Calculated properties

At the rev-vdW-DF2//r2SCAN+rVV10 level, the etch step (*Si)3Si• + HBr(g) → (*Si)3SiBr + H(g) (the dangling bond taking Br from HBr) on Si(111), with one F on each top Si atom (1.15 nm² cell) (remark: not checked against measurements) shows a ΔE<sub>ads</sub> before reaction (negative if bound) of -0.29 eV, an E<sub>rxn</sub>, isolated reactants to isolated products of 0.41 eV, a reaction energy before product desorption, relative to the separated reactants of 0.38 eV and a desorption energy of the product molecule of 0.04 eV.